Calculated properties

We ran r2SCAN meta-GGA on Mg2CdF6 (#136) and found that its volume is 12 Å³/atom.
When Cs2Hf11TaTe8 (#65) is calculated with r2SCAN+rVV10, the volume is 29 Å³/atom.
We ran r2SCAN meta-GGA on Ba3AcMnFeTi2O12 (#141) and found that its volume is 13 Å³/atom.
When Ca7Cu8MgN8 (#119) is calculated with r2SCAN meta-GGA, the volume is 15 Å³/atom.
When RbCaAs (#129) is calculated with HSE06+D3, the volume is 33 Å³/atom.
We ran r2SCAN+rVV10 on NaSr2Zr2Zn8 (#160) and found that its volume is 23 Å³/atom.
We ran DFT (PBEsol) on Ni4ZnGa3Pb (#129) and found that its volume is 14 Å³/atom.
We ran r2SCAN meta-GGA on GdCu2O4 (#15) and found that its volume is 11 Å³/atom.